According to r²SCAN+rVV10, fcc Au (111) grown on tetragonal CaHCl (001) (remark: this method failed a lab check: work of separation) has a work of separation of 0.366 J/m².

At the r²SCAN+rVV10 level, C2/m NbAs2(001) on Pmn21 Ag3PS4(010) (remark: this method failed a lab check: work of separation) shows a work of separation of 1.78 J/m².

At the r²SCAN+rVV10 level, P6/mmm ThNi2(10-11) on I4/m Hf5Te4(110) shows a work of separation of 1.75 J/m², a shortest distance across of 2.47 Å and a contact potential of -0.181 eV.

At the r²SCAN+rVV10 level, fcc Rh (110) grown on monoclinic AlNbO4 (110) (remark: this method failed a lab check: work of separation) shows a work of separation of 1.68 J/m².